DFT results

PBEsol run on KSeO2Br (P2_1/m) finished: mean first-shell distance at the Br site = 2.789 Å